1. ordered Hf0.5Zr0.5B2 [No. 71]: DFT-LDA (remark: doubtful: it includes the strain energy of another functional's geometry) HfB2–ZrB2 mixing energy (P6/mmm endmembers as reference) 0.927 meV/atom